Calculated properties

Q: What does HSEsol give for cubic cesium thorium chloride (Cs₂ThCl₆) (space group No. 225)?
A: The computed electronic band gap is 6.46 eV.

Task: estimate the DFT (r2SCAN) result for cubic rubidium lithium sulfide (RbLiS) (space group No. 198).
Answer: computed electronic band gap 3.32 eV

Q: What does r²SCAN+rVV10 give for hexagonal rubidium cobalt bromide (RbCoBr₃) (space group No. 194)?
A: The computed electronic band gap is 1.12 eV.

Task: estimate the DFT (r2SCAN) result for Cs2SbF5 (space group I4mm).
Answer: computed electronic band gap 5.35 eV